First-principles data

Ti2RuPd (No. 123)
functional: r2SCAN meta-GGA
absorption cross section per unit volume of a small sphere in water from 400 to 700 nm: 9.2 μm²/μm³
absorption cross section per unit volume of a small sphere in water from 700 to 1350 nm: 7.0 μm²/μm³

YPd14Au (P4/mmm)
functional: r2SCAN meta-GGA
absorption cross section per unit volume of a small sphere in water from 400 to 700 nm: 19 μm²/μm³
absorption cross section per unit volume of a small sphere in water from 700 to 1350 nm: 3.5 μm²/μm³

La3Bi (No. 221)
functional: r2SCAN+rVV10
absorption cross section per unit volume of a small sphere in water from 400 to 700 nm: 23 μm²/μm³
absorption cross section per unit volume of a small sphere in water from 700 to 1350 nm: 4.4 μm²/μm³

Sc6IrAl5 (No. 65)
functional: r2SCAN meta-GGA
absorption cross section per unit volume of a small sphere in water from 400 to 700 nm: 14 μm²/μm³
absorption cross section per unit volume of a small sphere in water from 700 to 1350 nm: 3.3 μm²/μm³

Zr4Os2C (Fd-3m)
functional: r2SCAN meta-GGA
absorption cross section per unit volume of a small sphere in water from 400 to 700 nm: 12 μm²/μm³
absorption cross section per unit volume of a small sphere in water from 700 to 1350 nm: 3.5 μm²/μm³

LaNiAuSi2 (I-4m2)
functional: r2SCAN meta-GGA
absorption cross section per unit volume of a small sphere in water from 400 to 700 nm: 16 μm²/μm³
absorption cross section per unit volume of a small sphere in water from 700 to 1350 nm: 8.3 μm²/μm³

Mg3Ga13 (No. 38)
functional: r2SCAN meta-GGA
absorption cross section per unit volume of a small sphere in water from 400 to 700 nm: 2.9 μm²/μm³
absorption cross section per unit volume of a small sphere in water from 700 to 1350 nm: 0.78 μm²/μm³

Ca2Pd4AuAs3 (No. 115)
functional: r2SCAN meta-GGA
absorption cross section per unit volume of a small sphere in water from 400 to 700 nm: 27 μm²/μm³
absorption cross section per unit volume of a small sphere in water from 700 to 1350 nm: 7.1 μm²/μm³

Sr2PtGa10 (No. 139)
functional: r2SCAN meta-GGA
absorption cross section per unit volume of a small sphere in water from 400 to 700 nm: 12 μm²/μm³
absorption cross section per unit volume of a small sphere in water from 700 to 1350 nm: 5.6 μm²/μm³

Zr5Ge3O (No. 193)
functional: r2SCAN meta-GGA
absorption cross section per unit volume of a small sphere in water from 400 to 700 nm: 12 μm²/μm³
absorption cross section per unit volume of a small sphere in water from 700 to 1350 nm: 6.2 μm²/μm³

TaNi2Pt (No. 63)
functional: r2SCAN meta-GGA
absorption cross section per unit volume of a small sphere in water from 400 to 700 nm: 7.9 μm²/μm³
absorption cross section per unit volume of a small sphere in water from 700 to 1350 nm: 2.8 μm²/μm³

YScTe2 (No. 166)
functional: r2SCAN+rVV10
absorption cross section per unit volume of a small sphere in water from 400 to 700 nm: 24 μm²/μm³
absorption cross section per unit volume of a small sphere in water from 700 to 1350 nm: 17 μm²/μm³

Mg2NiRuGe2 (No. 72)
functional: r2SCAN meta-GGA
absorption cross section per unit volume of a small sphere in water from 400 to 700 nm: 19 μm²/μm³
absorption cross section per unit volume of a small sphere in water from 700 to 1350 nm: 6.4 μm²/μm³

Hf2Ir2Sn (No. 127)
functional: r2SCAN meta-GGA
absorption cross section per unit volume of a small sphere in water from 400 to 700 nm: 12 μm²/μm³
absorption cross section per unit volume of a small sphere in water from 700 to 1350 nm: 3.8 μm²/μm³

Sc3Ag3Au2 (P-62m)
functional: r2SCAN meta-GGA
absorption cross section per unit volume of a small sphere in water from 400 to 700 nm: 25 μm²/μm³
absorption cross section per unit volume of a small sphere in water from 700 to 1350 nm: 6.0 μm²/μm³

HfVFe (No. 74)
functional: r2SCAN meta-GGA
absorption cross section per unit volume of a small sphere in water from 400 to 700 nm: 12 μm²/μm³
absorption cross section per unit volume of a small sphere in water from 700 to 1350 nm: 3.4 μm²/μm³

Y2Rh3Ga5 (No. 72)
functional: r2SCAN meta-GGA
absorption cross section per unit volume of a small sphere in water from 400 to 700 nm: 17 μm²/μm³
absorption cross section per unit volume of a small sphere in water from 700 to 1350 nm: 5.6 μm²/μm³

AcMg6In2 (P4/mmm)
functional: r2SCAN meta-GGA
absorption cross section per unit volume of a small sphere in water from 400 to 700 nm: 11 μm²/μm³
absorption cross section per unit volume of a small sphere in water from 700 to 1350 nm: 3.1 μm²/μm³

HfFe6Ge6-type LuV6Sn6
functional: r2SCAN meta-GGA
absorption cross section per unit volume of a small sphere in water from 400 to 700 nm: 14 μm²/μm³
absorption cross section per unit volume of a small sphere in water from 700 to 1350 nm: 5.6 μm²/μm³

SrAg6P2 (No. 123)
functional: r2SCAN meta-GGA
absorption cross section per unit volume of a small sphere in water from 400 to 700 nm: 21 μm²/μm³
absorption cross section per unit volume of a small sphere in water from 700 to 1350 nm: 8.8 μm²/μm³

Y2PtAl6 (No. 164)
functional: r2SCAN meta-GGA
absorption cross section per unit volume of a small sphere in water from 400 to 700 nm: 14 μm²/μm³
absorption cross section per unit volume of a small sphere in water from 700 to 1350 nm: 4.8 μm²/μm³

La4AuGa12 (No. 229)
functional: r2SCAN meta-GGA
absorption cross section per unit volume of a small sphere in water from 400 to 700 nm: 13 μm²/μm³
absorption cross section per unit volume of a small sphere in water from 700 to 1350 nm: 3.2 μm²/μm³

Mg3Pd2PtGa3 (No. 189)
functional: r2SCAN meta-GGA
absorption cross section per unit volume of a small sphere in water from 400 to 700 nm: 17 μm²/μm³
absorption cross section per unit volume of a small sphere in water from 700 to 1350 nm: 2.6 μm²/μm³

LaNiPdAs2 (No. 129)
functional: r2SCAN meta-GGA
absorption cross section per unit volume of a small sphere in water from 400 to 700 nm: 16 μm²/μm³
absorption cross section per unit volume of a small sphere in water from 700 to 1350 nm: 7.6 μm²/μm³

Ag3TiS4 (No. 215)
functional: r2SCAN+rVV10
absorption cross section per unit volume of a small sphere in water from 400 to 700 nm: 3.7 μm²/μm³
absorption cross section per unit volume of a small sphere in water from 700 to 1350 nm: 3.0 μm²/μm³

Y3Mg3IrCuZn (P-6)
functional: r2SCAN meta-GGA
absorption cross section per unit volume of a small sphere in water from 400 to 700 nm: 21 μm²/μm³
absorption cross section per unit volume of a small sphere in water from 700 to 1350 nm: 5.4 μm²/μm³

Y2NiAl7 (No. 109)
functional: r2SCAN meta-GGA
absorption cross section per unit volume of a small sphere in water from 400 to 700 nm: 12 μm²/μm³
absorption cross section per unit volume of a small sphere in water from 700 to 1350 nm: 3.7 μm²/μm³

NiPtZn2 (No. 59)
functional: r2SCAN meta-GGA
absorption cross section per unit volume of a small sphere in water from 400 to 700 nm: 19 μm²/μm³
absorption cross section per unit volume of a small sphere in water from 700 to 1350 nm: 5.9 μm²/μm³

Mn2Ni3As (No. 166)
functional: r2SCAN meta-GGA
absorption cross section per unit volume of a small sphere in water from 400 to 700 nm: 17 μm²/μm³
absorption cross section per unit volume of a small sphere in water from 700 to 1350 nm: 4.6 μm²/μm³

LaMnRuSi2 (No. 119)
functional: r2SCAN meta-GGA
absorption cross section per unit volume of a small sphere in water from 400 to 700 nm: 15 μm²/μm³
absorption cross section per unit volume of a small sphere in water from 700 to 1350 nm: 4.9 μm²/μm³

YScPd (No. 62)
functional: r2SCAN meta-GGA
absorption cross section per unit volume of a small sphere in water from 400 to 700 nm: 22 μm²/μm³
absorption cross section per unit volume of a small sphere in water from 700 to 1350 nm: 6.4 μm²/μm³

Zr3Zn4Ga2 (No. 12)
functional: r2SCAN meta-GGA
absorption cross section per unit volume of a small sphere in water from 400 to 700 nm: 14 μm²/μm³
absorption cross section per unit volume of a small sphere in water from 700 to 1350 nm: 5.3 μm²/μm³